| formula | space group | case | functional | defect formation enthalpy ΔHf [eV] |
|---|---|---|---|---|
| Ta6W5Al | C2/m | neutral Ta vacancy (next to 2 Al, 6 Ta and 6 W), 24-atom cell, from the pure elements | PET-MAD-S 1.6 (machine-learned potential) | 3.75 |